DFT results

- Ru-site Mo in amorphous Ru₅₀Ti₅₀, arithmetic mean over sites: r2SCAN meta-GGA (remark: a learned potential made the glass) QB(Mo) -0.45 e, V_Bader(Mo) 18.7 Å3, magnetic moment per Mo atom 0.0 μB, nearest-neighbor distance of Mo 2.54 Å
- the gas-phase dissociative electron attachment e⁻ + InH3(OMe2) → InH3⁻ + Me2O: CCSD(T)//ωB97X-D3(BJ) (remark: not checked against measurements) thermodynamic threshold energy at 0 K 0.06 eV